| formula | symmetry | experimental value | method | G₀W₀ onset energy for fast impact ionization by hot electrons [eV] | G0W0 onset of fast hole-initiated impact ionisation [eV] | G0W0 electron lifetime at 15 eV above the CBM [fs] | calculated G₀W₀ QP energy gap taken as input to the ionization rates [eV] |
|---|---|---|---|---|---|---|---|
| hexagonal InGaO3 | P63/mmc | InGaO3 (β-Ga2O3 type, C2/m): band gap 3.3 eV (approximate) | G0W0@r²SCAN | 11.6 | 11.6 | 3.50 | 3.65 |